When AgMg2AlTe4 (#82) is calculated with r²SCAN+rVV10, the bulk modulus is 44 GPa.